Computed values

[DFT (r2SCAN)] rhombohedral lanthanum aluminate, interstitial ruthenium (Ruᵢ), in the most stable geometry along its diffusion pathway (remark: rough, as the host's stress is far from linear; a rival form or path lies close; the supercell may bias an open shell's anisotropy; depends on the cell's size; not checked against measurements): lowest principal value of the elastic dipole (positive if it expands the crystal) (charge +1, Fermi level at the valence band top) = 20.5 eV, middle principal value of the elastic dipole (positive if it expands the crystal) (charge +1, Fermi level at the valence band top) = 23.0 eV, highest principal value of the elastic dipole (positive if it expands the crystal) (charge +1, Fermi level at the valence band top) = 34.0 eV
[DD-r2SCAN] aluminum nitride, zirconium–titanium complex (Zr_Al–Ti_Al), lowest-energy configuration for each charge state (remark: not checked against measurements): lowest principal value of the elastic dipole (positive if it expands the crystal) (charge 0) = 6.4 eV, middle principal value of the elastic dipole (positive if it expands the crystal) (charge 0) = 26.1 eV, highest principal value of the elastic dipole (positive if it expands the crystal) (charge 0) = 26.1 eV
[DFT (r2SCAN)] rutile germanium dioxide, palladium at the germanium position (Pd_Ge), lowest-energy configuration for each charge state (remark: the supercell may bias an open shell's anisotropy; not checked against measurements): lowest principal value of the elastic dipole (positive if it expands the crystal) (charge -1, Fermi level at the valence band top) = 7.8 eV, middle principal value of the elastic dipole (positive if it expands the crystal) (charge -1, Fermi level at the valence band top) = 14.2 eV, highest principal value of the elastic dipole (positive if it expands the crystal) (charge -1, Fermi level at the valence band top) = 20.8 eV
[hybrid DFT (HSE06)] zinc-blende GaAs in F-43m, Ru on Ga's site, in its lowest form at each charge: lowest principal value of the elastic dipole (positive if it expands the crystal) (charge 0) = -4.1 eV, middle principal value of the elastic dipole (positive if it expands the crystal) (charge 0) = -3.7 eV, highest principal value of the elastic dipole (positive if it expands the crystal) (charge 0) = 2.7 eV
[hybrid DFT (HSE06)] ferroelectric orthorhombic hafnium oxide, yttrium–tantalum complex (Y_Hf–Ta_Hf), lowest-energy configuration for each charge state (remark: the supercell may bias an open shell's anisotropy; not checked against measurements): lowest principal value of the elastic dipole (positive if it expands the crystal) (charge -1, Fermi level at the valence band top) = 3.8 eV, middle principal value of the elastic dipole (positive if it expands the crystal) (charge -1, Fermi level at the valence band top) = 9.4 eV, highest principal value of the elastic dipole (positive if it expands the crystal) (charge -1, Fermi level at the valence band top) = 11.4 eV
[DD-r2SCAN] gallium nitride, zinc–tin complex (Zn_Ga–Sn_Ga), lowest-energy configuration for each charge state (remark: not checked against measurements): lowest principal value of the elastic dipole (positive if it expands the crystal) (charge 0) = 9.8 eV, middle principal value of the elastic dipole (positive if it expands the crystal) (charge 0) = 10.6 eV, highest principal value of the elastic dipole (positive if it expands the crystal) (charge 0) = 10.7 eV
[DD-r2SCAN] α-Al2O3 in R-3c, Ge on Al's site next to Zn on Al's site, in its lowest form at each charge (remark: the supercell may bias an open shell's anisotropy; not checked against measurements): lowest principal value of the elastic dipole (positive if it expands the crystal) (charge +1, Fermi level at the valence band top) = 4.5 eV, middle principal value of the elastic dipole (positive if it expands the crystal) (charge +1, Fermi level at the valence band top) = 7.9 eV, highest principal value of the elastic dipole (positive if it expands the crystal) (charge +1, Fermi level at the valence band top) = 14.6 eV
[DFT (r2SCAN)] monoclinic zirconia, vacancy–strontium complex (V_O–Sr_Zr), lowest-energy configuration for each charge state (remark: the supercell may bias an open shell's anisotropy; not checked against measurements): lowest principal value of the elastic dipole (positive if it expands the crystal) (charge -1, Fermi level at the valence band top) = 4.9 eV, middle principal value of the elastic dipole (positive if it expands the crystal) (charge -1, Fermi level at the valence band top) = 10.3 eV, highest principal value of the elastic dipole (positive if it expands the crystal) (charge -1, Fermi level at the valence band top) = 16.8 eV
[HSEsol] hafnon (hafnium silicate), phosphorus–boron complex (P_Si–B_Si), lowest-energy configuration for each charge state (remark: not checked against measurements): lowest principal value of the elastic dipole (positive if it expands the crystal) (charge 0) = -20.9 eV, middle principal value of the elastic dipole (positive if it expands the crystal) (charge 0) = -11.2 eV, highest principal value of the elastic dipole (positive if it expands the crystal) (charge 0) = -10.9 eV
[HSEsol] zinc oxide, sodium–lithium complex (Na_Zn–Li_Zn), lowest-energy configuration for each charge state (remark: the pair may not be bound; not checked against measurements): lowest principal value of the elastic dipole (positive if it expands the crystal) (charge -2, Fermi level at the valence band top) = 1.6 eV, middle principal value of the elastic dipole (positive if it expands the crystal) (charge -2, Fermi level at the valence band top) = 1.9 eV, highest principal value of the elastic dipole (positive if it expands the crystal) (charge -2, Fermi level at the valence band top) = 2.0 eV
[DFT (PBEsol)] cubic Y2O3 in Ia-3, La on Y's site next to a vacancy of Y, in the lowest form on its migration path (remark: a rival form or path lies close; not checked against measurements): lowest principal value of the elastic dipole (positive if it expands the crystal) (charge -3, Fermi level at the valence band top) = 13.7 eV, middle principal value of the elastic dipole (positive if it expands the crystal) (charge -3, Fermi level at the valence band top) = 18.4 eV, highest principal value of the elastic dipole (positive if it expands the crystal) (charge -3, Fermi level at the valence band top) = 26.3 eV
[DFT (r2SCAN)] 4H-silicon carbide, fluorine–carbon complex (Fᵢ–Cᵢ), lowest-energy configuration for each charge state (remark: the spin is unsure; not checked against measurements): lowest principal value of the elastic dipole (positive if it expands the crystal) (charge -1, Fermi level at the valence band top) = 17.2 eV, middle principal value of the elastic dipole (positive if it expands the crystal) (charge -1, Fermi level at the valence band top) = 23.6 eV, highest principal value of the elastic dipole (positive if it expands the crystal) (charge -1, Fermi level at the valence band top) = 34.6 eV
[DD-r2SCAN] magnesium oxide, sodium–nitrogen complex (Na_Mg–N_O), lowest-energy configuration for each charge state (remark: the supercell may bias an open shell's anisotropy; not checked against measurements): lowest principal value of the elastic dipole (positive if it expands the crystal) (charge +3, Fermi level at the valence band top) = 19.6 eV, middle principal value of the elastic dipole (positive if it expands the crystal) (charge +3, Fermi level at the valence band top) = 25.7 eV, highest principal value of the elastic dipole (positive if it expands the crystal) (charge +3, Fermi level at the valence band top) = 36.4 eV
[DFT (r2SCAN)] wurtzite beryllium oxide in P6₃mc, hexagonal, fluorine–fluorine complex (F_O–F_O), lowest-energy configuration for each charge state (remark: not checked against measurements): lowest principal value of the elastic dipole (positive if it expands the crystal) (charge 0) = 3.4 eV, middle principal value of the elastic dipole (positive if it expands the crystal) (charge 0) = 13.7 eV, highest principal value of the elastic dipole (positive if it expands the crystal) (charge 0) = 19.4 eV
[DD-r2SCAN] carbon in Fd-3m, cubic, sulfur–aluminum complex (S_C–Al_C), lowest-energy configuration for each charge state: lowest principal value of the elastic dipole (positive if it expands the crystal) (charge -1, Fermi level at the valence band top) = 32.3 eV, middle principal value of the elastic dipole (positive if it expands the crystal) (charge -1, Fermi level at the valence band top) = 37.4 eV, highest principal value of the elastic dipole (positive if it expands the crystal) (charge -1, Fermi level at the valence band top) = 97.3 eV
[DFT (r2SCAN)] anatase titanium dioxide, yttrium–nitrogen complex (Y_Ti–N_O), lowest-energy configuration for each charge state (remark: the pair may not be bound; not checked against measurements): lowest principal value of the elastic dipole (positive if it expands the crystal) (charge -2, Fermi level at the valence band top) = 19.2 eV, middle principal value of the elastic dipole (positive if it expands the crystal) (charge -2, Fermi level at the valence band top) = 25.3 eV, highest principal value of the elastic dipole (positive if it expands the crystal) (charge -2, Fermi level at the valence band top) = 28.3 eV